Calculated properties

* triclinic V3CuO8 in P-1: r²SCAN shifted to the HSE06 gap 589 nm refractive index along an indicatrix axis inclined at 38° to a 2.37, real part of the refractive index at 589 nm with the electric field 17° off the b axis 2.47, n(589 nm) at 24° from c 2.66
* triclinic TiF4 in P-1: r²SCAN+rVV10 Ti 3d orbital occupancy per atom 1.8, centroid of the occupied Ti 3d PDOS (E_VBM = 0) -2.27 eV, F 2p orbital occupancy per atom 5.5, centroid of the occupied F 2p PDOS (E_VBM = 0) -1.33 eV